First-principles data

Crystal & Symmetry & System & Theory & Remark & Result \\
\hline
Zn-site-doped InGaZnO₄ (R3m, Ti/(Ti + Zn) = 6.25 at.%, N_Ti = 7.7×10²⁰ cm⁻³) & - & crystal with separate Ga and Zn layers, neutral dopants in a periodic supercell, undoped r2SCAN lattice parameters, without SOC & TASK on r2SCAN geometries & the same calculation in HSE06 missed its lab check & rise of the absorption edge (undoped host with as many electrons in rigid bands) 1.362 eV; optical effective mass (undoped host with as many electrons in rigid bands) 0.507 m_e; unscreened plasma energy (undoped host with as many electrons in rigid bands) 2.04 eV \\
Sc_Ga–V_N complex at the 180° (10-10) domain wall in wurtzite GaN & - & zigzag inversion domain boundary (IDB*), charge state q = +1, defect at fractional coordinates (0.333, 0.667, 0) and (-0.333, 0.333, 0) of the non-polar parent cell, one defect per 99 Å² of wall, planar wall motion & r2SCAN+rVV10 & not checked against measurements & barrier for the same area of wall without the defect 3.439 eV \\
W & #229 & free-standing [111] nanowire (d = 0.61 nm), 5 atoms per period & PBEsol on rescaled r2SCAN geometries & not checked against measurements & excess energy over the bulk crystal (0 K) 2.508 eV/atom; excess energy per nominal surface area (0 K) 3.87 J/m² \\
alpha-Al2O3 & R-3c & interstitial Mo, in its lowest form at each charge & hybrid DFT (HSE06) & not checked against measurements & relaxation volume (charge +1, Fermi level at the valence band top) 18.0 Å³; relaxation volume (charge +1, Fermi level at the conduction band bottom) 26.2 Å³ \\
elementary step cyclo[CH(O)CHCHCHCHCH]* + O* -> cyclo[CCH(O)CHCHCHCH]* + OH* on the Mo(111) surface & - & - & harmonic transition-state theory on RPBE//rev-vdW-DF2 & - & log10 of the forward rate constant in s⁻¹ (200 °C, per site at unit coverages) -0.1; log10 of the forward rate constant in s⁻¹ (300 °C, per site at unit coverages) 2.3; log10 of the forward rate constant in s⁻¹ (400 °C, per site at unit coverages) 3.9; log10 of the backward rate constant in s⁻¹ (300 °C, per site at unit coverages) 3.8 \\
pristine Cu(111) & - & reaction Ru(tmm)(CO)3 → Ru(CO)3* + tmm* (Ru(tmm)(CO)3 = tricarbonyl(trimethylenemethane)ruthenium) at a full inhibitor layer of hexanethiol (bound by HexSH → C6H13S* + ½ H2; 6.1 per nm²), surface cell area 1.48 nm², p = 10 Pa & transition-state theory on rev-vdW-DF2//r2SCAN+rVV10 & not checked against measurements; from a constrained structure, not a true saddle; the final products' energy is unknown; the inhibitors move aside, over an unknown barrier; with estimated vibrations & log10 of the net rate per site in s⁻¹, ignoring competing reactions (150 °C) -94.9; log10 of the net rate per site in s⁻¹, ignoring competing reactions (250 °C) -76.9; log10 of the net rate per site in s⁻¹, ignoring competing reactions (350 °C) -64.6 \\
unsupported (100) nanosheet comprising 8 cationic layers of t-Hf₀.₅Zr₀.₅O₂ (P42/nmc) & - & indexed with a = 3.6 Å, b = 3.6 Å, c = 5.2 Å, alternating Hf/Zr layers, coverage of 4 H₂O per 37 Å² surface cell on each side & PBEsol on r2SCAN+rVV10 geometries & not checked against measurements & energy relative to the bulk monoclinic (P21/c) phase and free H2O at 0 K -61.0 meV per cation; energy of the crystal that it was cut from relative to the bulk monoclinic (P21/c) phase 106.7 meV per cation \\
an SnS-type monolayer of SnTe & - & at +2% biaxial strain, uniform polarization reversal at fixed lattice & r2SCAN+rVV10 & not checked against measurements & switching barrier 22.68 meV per 4-atom cell \\